First-principles data

[GW (G0W0 from r²SCAN)] hexagonal Nd(OH)₃ (P6₃/m) (remark: 4f levels left out): calculated minimum direct energy gap = 6.53 eV, renormalisation factor Z at the valence-band maximum = 0.79, quasiparticle residue at the bottom of the conduction band = 0.86
[HSE06 hybrid DFT] monoclinic K₂Ni₂CoO₆ (C2/m): calculated minimum direct energy gap = 2.20 eV